formula; space group; method; remark; energy of mixing ΔE_mix (reference states: SnGe₃ and SnSi₃, both in space group P3m1) [meV/atom]
SnSi₂Ge; P3m1, #156; MS2; doubtful: it includes the strain energy of another functional's geometry; 31.86